Calculations on Rh3PdPt4 (I4/mmm) with r²SCAN yield a Rh 4d electron count per atom (filled states) of 8.2, a mean energy of the filled rhodium 4d states measured from the Fermi level of -2.72 eV, a Pd 4d electron count per atom (filled states) of 9.2, a mean energy of the filled palladium 4d states measured from the Fermi level of -3.06 eV, a Pt 5d electron count per atom (filled states) of 8.9 and a mean energy of the filled platinum 5d states measured from the Fermi level of -3.62 eV.